Simulation summary

AlN(0001) with θ(NH2) = 0.75 and θ(NH3) = 0.25 per top-layer Al atom, reaction N-H* + MoF6 → N-MoF5* + HF, 1.00 nm² cell, gas at 10 Pa; transition-state theory on HSE06-D3(BJ)//r²SCAN+rVV10 (remark: r2SCAN+rVV10 missed its lab check on sticking probabilities; a lower path may exist; a proton moves first, over the path's highest saddle; includes a surface proton's move; other bonds change too; the polar slab has an unscreened field); kB T² d ln k/dT for the reaction from the adsorbed state at 250 °C: 0.34 eV; common logarithm of the forward reaction rate coefficient (per second, from the adsorbed state) at 250 °C: 10.1
zinc-blende silicon carbide, carbon–hydrogen defect pair (C_Si–H_i), in its lowest form at each charge; DD-r²SCAN (remark: not checked against measurements); donor level (0/+) above Ev: 1.54 eV; pressure coefficient of the (+1/0) transition level relative to the valence band maximum: 4 meV/GPa; pressure coefficient of the depth of the (+1/0) charge transition level below the conduction band edge: -6 meV/GPa
gaseous RuH4, name: ruthenium tetrahydride; ωB97M-V//ωB97X-D3(BJ); proportion of Ru 4d character in the extra electron's orbital in the optimised anion structure: 65 %; proportion of H 1s character in the extra electron's orbital in the optimised anion structure: 26 %; proportion of Ru 5s character in the extra electron's orbital in the optimised anion structure: 4 %; portion of the geometry-optimised anion's extra-electron orbital falling outside the shells occupied in the free atoms: 5 %; r_rms (added-electron orbital, anion at its optimized geometry): 1.6 Å
gaseous Sn(OH)(OiPr), name: hydroxo(isopropoxo)tin; ωB97M-V//ωB97X-D3(BJ); E(cation, optimized) − E(cation, neutral geometry): -0.57 eV; energy of the optimised anion relative to the vertically formed anion: -0.20 eV
nickel monosilicide (space group Pnma, #62), nitrogen in an interstitial position, under 1 bar of N2, if no compound forms; RPBE on rescaled r²SCAN geometries (remark: not checked against measurements); log10 of the nitrogen solubility (atoms per host atom) at 100 °C: -35.2; log10 of the nitrogen solubility (atoms per host atom) at 400 °C: -21.7; log10 of the nitrogen solubility (atoms per host atom) at 800 °C: -15.4
IGZO (space group P2/m, #10), magnesium–zinc defect pair (Mg_Zn–Zn_Ga), Ga and Zn ordered in rows, charge 0, spin 1/2, about C1 symmetry, nucleus: Zn with 4 O at 1.94 to 1.99 Å, part of the defect, 2.54 Å from the atom with the most spin; r²SCAN on HSE06 geometries; zinc-67 nuclear quadrupole coupling constant (NQCC): 6.96 MHz; Voronoi atomic spin population ρ: 0.024 electrons
β-silicon nitride, substitutional iridium impurity at the silicon site, in its lowest form at each charge; DD-r²SCAN (remark: not checked against measurements); lowest of the three principal elastic dipole components, charge +1, Fermi level pinned to the VBM (positive = lattice dilation): 2.9 eV; middle of the three eigenvalues of the elastic dipole P, charge state q = +1, Fermi level pinned at the VBM, P > 0 for expansion: 13.0 eV; P_max(q = +1, EF = E_VBM), largest eigenvalue of the elastic dipole tensor (positive = expansion): 13.3 eV
single N-for-O substitution in an amorphous oxide with cation composition In:Ga:Zn = 2:1:1, at an O site originally bonded to Zn at 1.98 Å, In at 2.07 Å, In at 2.15 Å, In at 2.28 Å, Fermi level at the conduction band minimum, against ½N2 and ½O2; HSE06 (relaxed in HSE06) (remark: a learned potential made the glass; not checked against measurements, and a related check on crystals missed; one site in one model); formation energy at charge +1: 5.24 eV; formation energy at charge 0: 5.08 eV; formation energy at charge -1: 4.00 eV
non-crystalline Al2O3 carrying 7.2 fluorine atoms per nm² of surface, C atom (bonded to 3 H and O) of intact adsorbed MeOH, coverage 0.90 per nm²; HSE06 ΔSCF on r²SCAN+rVV10 geometries (remark: not checked against measurements; one small patch, and a learned potential made the glass; the surface is metastable, as it has a lower form); C 1s core-level shift (CLS) with respect to carbon bonded to 3 H and one O in the free methanol molecule: 1.21 eV
defect complex V_O + 2 H near the heterointerface of an amorphous Al2O3 film on amorphous InGaZn4O7, 1.0 Å into the amorphous InGaZn4O7 from interface 1; HISS (remark: one site in one model; the glass itself may hold the carrier; the passivant doesn't stay bonded at the defect; the same calculation in HSE06 missed its lab check); defect level (+4/+2) above EV of a-InGaZn4O7: 2.78 eV
amorphous In-Ga-Zn oxide (In:Ga:Zn = 2:2:1), 28 Ga atoms, defect-free, quenched sample 2; r²SCAN (remark: such values missed their lab check; a learned potential made the glass); absolute gallium-71 quadrupolar coupling C_Q averaged over all gallium atoms: 15.8 MHz; mean absolute ⁷¹Ga C_Q of the 21 GaO4 sites: 16.6 MHz; mean absolute ⁷¹Ga C_Q of the 7 GaO5 sites: 13.2 MHz
bare Rh(111), O atom (bonded to C, and to 2 Rh of the surface) of intact adsorbed HCHO, coverage 1.01 per nm²; r²SCAN ΔSCF on r²SCAN+rVV10 geometries; O 1s core-level binding energy relative to EF (calibrated against one experimental peak): 530.46 eV
pyridine adsorbed on fluorinated β-Ga2O3(010), with 2.9 terminal F and 8.7 bridging F per nm², coverage 0.73 per nm², intact; ωB97M-V//r²SCAN+rVV10 (remark: not checked against measurements; the surface is metastable, as it has a lower form); adsorption energy, negative when adsorption is favourable: -2.12 eV
fcc Cu [110]-tilt asymmetric GB (-1 1 11)/(-7 7 5) (55.9°); GGA-PBEsol (remark: not checked against measurements; a lower structure may exist; sensitive to the k-points); grain boundary energy (γgb): 0.59 J m-2
the gas-phase ion-pair formation e⁻ + Zr(MeCp)2(OMe) → Zr(MeCp)(OMe)⁺ + MeCp⁻ + e⁻; ωB97M-V//ωB97X-D3(BJ) (remark: not checked against measurements); thermochemical threshold at 0 K: 8.37 eV
DMAC (AlMe2Cl) on bare NiO(100), coverage 0.73 per nm², intact; r²SCAN+rVV10 (remark: no Hubbard U); largest C-H bond length change upon adsorption: 0.010 Å
antipolar orthorhombic Pbca Hf0.5Zr0.5O2 with cation fractions of 12.5% lutetium and 12.5% tantalum, stress-free, one quasi-random Hf12Zr12Lu4Ta4O64 cell; r²SCAN (remark: not checked against measurements); shortest pseudocubic lattice parameter: 5.027 Å; median of the three pseudocubic lattice parameters: 5.087 Å; longest pseudocubic lattice constant: 5.245 Å
monoclinic (P21/c) HfO2 with In on 6.25% of the cation sites and compensating vacancies on 1.56% of the O sites, clamped to the polar phase's (001) plane at +2% biaxial strain, in its own lowest orientation, one quasi-random Hf30In2O63 cell; r²SCAN+rVV10; unit-cell volume per cation site: 34.56 Å^3; average in-plane normal stress, (σ1 + σ2)/2, tension positive: 0.0 GPa
amorphous multicomponent oxide with In, Ga and Zn cations in a mole ratio of 1:2:1, Ga atom (bonded to 4 O at 1.83 to 1.89 Å) (the lower in coupling of 2 such), defect-free, quenched sample 2; HSE06 on r²SCAN geometries (remark: such values missed their lab check; a learned potential made the glass); ⁷¹Ga quadrupole coupling constant (C_Q): -19.0 MHz
loss of one H atom from adsorbed CH3CH2OH to the W(110) surface, leaving CH3CH2O* and H*; rev-vdW-DF2 (remark: not checked against measurements); reaction energy for separately adsorbed reactants and products: -1.52 eV
polar orthorhombic (Pca21) ZrO2 with La on 12.5% of the cation sites and Nb on 12.5% of the cation sites, stress-free, one quasi-random Zr24La4Nb4O64 cell, uniform polarization reversal through the tetragonal structure; r²SCAN+rVV10 (remark: the polar phase is strongly distorted); average volume per cation in the transition-state structure: 35.34 Å^3; calculated bandgap energy (at the transition state): 3.64 eV
isolated system of one neutral silicon atom and one neutral rubidium atom, lowest electronic state found, positive if the Rb end is positive; scalar-relativistic r²SCAN; electric dipole moment at an internuclear distance of 0.5 Å: 1.49 D; electric dipole moment at an internuclear distance of 0.6 Å: 3.10 D; electric dipole moment at an internuclear distance of 0.7 Å: 4.33 D; electric dipole moment at an internuclear distance of 0.8 Å: 4.35 D; electric dipole moment at an internuclear distance of 0.9 Å: 4.70 D; electric dipole moment at an internuclear distance of 1 Å: 4.28 D
second transition state (TS2) on the pathway in which H2PO4⁻ attacks Ga(OH)2(H2O)-OGa(OH)2(H2O) (a cluster representing Ga2O3) in water and breaks its Ga–O bond, 3 further explicit waters, etchant at 1 mol/L, a path on which the metal first binds the new group; at this point: Ga-O breaks; B3LYP-D4/C-PCM; Ga–O_LG distance (LG: leaving group): 3.061 Å; imaginary-mode frequency νi (magnitude): 78 1/cm
regular bond between two silicon atoms near the Si(001)/Si4O5N2 interface, 1.0 Å into the Si from interface 1, total charge 0, reaction: among the atoms of Si-Si + HCl, a step that breaks Si-Si and Cl-H and forms Si-H, Si-Cl and Si-H; HISS (remark: one path at one site in one model; not checked against measurements); ΔE = E_final − E_initial: 0.30 eV